SevenNet-0 (machine-learned potential) predicts that In2Al4P5As (space group P3m1, No. 156) has a lowest q = 0 optical phonon frequency ν_opt (minus sign if imaginary) of 38.99 cm⁻¹.
GGA-PBEsol gives Mn2RhB2 (space group Cmmm, No. 65) a lowest q = 0 optical phonon frequency ν_opt (minus sign if imaginary) of 137.9 cm⁻¹.
rVV10 predicts that 1T-niobium ditelluride (space group P-3m1, No. 164) has a lowest q = 0 optical phonon frequency ν_opt (minus sign if imaginary) of 103.4 cm⁻¹.
HSE06 predicts that Rb4GaBr5 (space group I4, No. 79) has a lowest q = 0 optical phonon frequency ν_opt (minus sign if imaginary) of 27.32 cm⁻¹.
r²SCAN predicts that Sr2EuCaMg2 (space group I4/mmm) (remark: not the ground state) has a lowest q = 0 optical phonon frequency ν_opt (minus sign if imaginary) of 47.96 cm⁻¹.
GGA-PBEsol predicts that CdSb2 (space group I4122) (-1.5% biaxial strain in the (110) plane) has a lowest q = 0 optical phonon frequency ν_opt (minus sign if imaginary) of 29.79 cm⁻¹.
PET-OMat-S (machine-learned potential) gives Ni2Ge (dinickel germanide) (space group P63/mmc, No. 194) (-0.5% equibiaxial strain in (11-20)) a lowest q = 0 optical phonon frequency ν_opt (minus sign if imaginary) of 88.83 cm⁻¹.
r²SCAN predicts that NaBi2TaO6 (space group R3, No. 146) (under biaxial strain of +3% in the (10-10) plane, other dimensions fixed) has a lowest q = 0 optical phonon frequency ν_opt (minus sign if imaginary) of 65.58 cm⁻¹, a relative permittivity εr (electronic contribution, averaged over directions) of 4.817 and a n∞ (orientational average) of 2.195.
HSE06 predicts that Mn3Si (trimanganese silicide) (space group P63/mmc, No. 194) (using the Mn3Ge cell parameters) (remark: doubtful) has a lowest q = 0 optical phonon frequency ν_opt (minus sign if imaginary) of 81.15 cm⁻¹.
GGA-PBEsol predicts that Mg2CdBN3 (space group P63/mmc, No. 194) has a lowest q = 0 optical phonon frequency ν_opt (minus sign if imaginary) of 31.21 cm⁻¹.
GGA-PBEsol gives Ta5MoN6 (space group P-6, No. 174) a lowest q = 0 optical phonon frequency ν_opt (minus sign if imaginary) of 145.2 cm⁻¹, a basal-plane resistivity due to electron-phonon scattering at 300 K of 58.19 uOhm cm, a phonon contribution to the c-axis resistivity at 300 K of 61.35 uOhm cm, an electron-phonon coupling parameter of 0.430 and an electron mean free path λ (300 K) of 4.402 nm.
GGA-PBEsol gives ScZn2SbO6 (space group R3, No. 146) a lowest q = 0 optical phonon frequency ν_opt (minus sign if imaginary) of 99.55 cm⁻¹, a relative permittivity εr (electronic contribution, averaged over directions) of 4.706, a n∞ (orientational average) of 2.169 and a birefringence Δn (ne − no) of -0.035.
GGA-PBEsol gives BeAg2SnSe4 (space group I-42m, No. 121) a lowest q = 0 optical phonon frequency ν_opt (minus sign if imaginary) of 37.90 cm⁻¹.
PET-OMat-S (machine-learned potential) predicts that Cs2MnI5Br (space group I4mm) has a lowest q = 0 optical phonon frequency ν_opt (minus sign if imaginary) of 18.18 cm⁻¹.
PET-MAD-S 1.6 (machine-learned potential) gives Rb2Na2HgAs2 (space group R-3m) (on the lattice of K2Na2HgAs2) a lowest q = 0 optical phonon frequency ν_opt (minus sign if imaginary) of 14.43 cm⁻¹.
r²SCAN predicts that CdBr3 (space group C2, No. 5) (remark: doubtful: it relaxed to a cell whose proportions differ from the given one's by over 8%) has a lowest q = 0 optical phonon frequency ν_opt (minus sign if imaginary) of 31.40 cm⁻¹, a relative permittivity εr (electronic contribution, averaged over directions) of 3.541 and a n∞ (orientational average) of 1.882.
N12 gives L10 AuCu (space group P4/mmm, No. 123) (-2.4% axial strain along [001] at fixed cross-section) a lowest q = 0 optical phonon frequency ν_opt (minus sign if imaginary) of 171.1 cm⁻¹.
r²SCAN predicts that Y2Sc3In2N7 (space group R3m, No. 160) has a lowest q = 0 optical phonon frequency ν_opt (minus sign if imaginary) of 64.76 cm⁻¹.
GGA-PBEsol gives Ti2Ni (space group I4/mmm, No. 139) a lowest q = 0 optical phonon frequency ν_opt (minus sign if imaginary) of 179.1 cm⁻¹.
HSE06 predicts that BaMgPH (space group P63mc) (-3% biaxial strain in the (0001) plane, other dimensions held) has a lowest q = 0 optical phonon frequency ν_opt (minus sign if imaginary) of 70.72 cm⁻¹.
r²SCAN gives Ba2CrNbSO5 (space group I4mm) (remark: not the ground state) a lowest q = 0 optical phonon frequency ν_opt (minus sign if imaginary) of 46.26 cm⁻¹.
PET-OMat-S (machine-learned potential) gives Sc2CoIn (space group P4/mmm, No. 123) (-0.5% equibiaxial strain in (100)) a lowest q = 0 optical phonon frequency ν_opt (minus sign if imaginary) of 106.1 cm⁻¹.
MACE-MPA-0+D3(BJ) (machine-learned potential) gives In3Ga5P2As6 (space group R3m, No. 160) a lowest q = 0 optical phonon frequency ν_opt (minus sign if imaginary) of 24.45 cm⁻¹.
r²SCAN gives SiO2 (silica) (space group P21, No. 4) a lowest q = 0 optical phonon frequency ν_opt (minus sign if imaginary) of 51.97 cm⁻¹, a relative permittivity εr (electronic contribution, averaged over directions) of 2.153 and a n∞ (orientational average) of 1.467. In the lab, SiO2 (quartz, P3121) shows a refractive index of 1.553 (at 589.3 nm, 293 K). In the lab, SiO2 (α-quartz, P3121) shows an electronic permittivity of 2.4.
SevenNet-0 (machine-learned potential) gives K3Au2I (space group P4/mmm) a lowest q = 0 optical phonon frequency ν_opt (minus sign if imaginary) of 26.86 cm⁻¹.
GGA-PBEsol predicts that MgZn4Se5 (space group I-4, No. 82) has a lowest q = 0 optical phonon frequency ν_opt (minus sign if imaginary) of 72.22 cm⁻¹, a relative permittivity εr (electronic contribution, averaged over directions) of 6.763, a n∞ (orientational average) of 2.600 and a birefringence Δn (ne − no) of -0.002.
GGA-PBEsol gives Y4Si3Ge (space group Cm, No. 8) a lowest q = 0 optical phonon frequency ν_opt (minus sign if imaginary) of 111.1 cm⁻¹.
r²SCAN predicts that ScAgO2 (space group P63/mmc, No. 194) (at 16 GPa) (remark: doubtful: two programs disagree under PBEsol) has a lowest q = 0 optical phonon frequency ν_opt (minus sign if imaginary) of -35.95 cm⁻¹.
GGA-PBEsol predicts that LiFeF6 (space group R-3, No. 148) (shear strain of +5.4% between the [0001] and [11-20] directions) has a lowest q = 0 optical phonon frequency ν_opt (minus sign if imaginary) of 77.63 cm⁻¹.
r²SCAN gives SrCoF6 (space group R-3m) (+2.25% uniaxial strain along [1-100], other dimensions held) a lowest q = 0 optical phonon frequency ν_opt (minus sign if imaginary) of -29.73 cm⁻¹.
SevenNet-l3i5 (machine-learned potential) predicts that Ba2PtO4 (space group Cmmm, No. 65) has a lowest q = 0 optical phonon frequency ν_opt (minus sign if imaginary) of 66.79 cm⁻¹.
HSE06 predicts that Nb2FePtSn2 (space group I-42d) has a lowest q = 0 optical phonon frequency ν_opt (minus sign if imaginary) of 96.57 cm⁻¹.